Calculated properties

r2SCAN+rVV10 gives B6P(01-12)/MgB7(001) an interfacial work of separation of 3.92 J m-2, a d_min (film–substrate) of 1.71 Å and an interfacial dipole energy of 0.01 eV.

r2SCAN+rVV10 predicts that Fd-3m TiW(100) [bcc (100)] on Fm-3m GeTe(100) (remark: this method failed a lab check: work of separation) has an interfacial work of separation of 3.30 J m-2.

r2SCAN+rVV10 gives PtTe(0001)/Nb4N5(001) an interfacial work of separation of 1.00 J m-2, a d_min (film–substrate) of 2.98 Å and a contact potential across the interface of 1.77 eV.

r2SCAN+rVV10 predicts that Ni(111) bonded to MoSi2(110) (remark: this method failed its lab check) has an interfacial work of separation of 4.33 J m-2, a min(W_sep, 2γ_metal) of 4.33 J m-2 and a Young–Dupré contact angle of 41 °.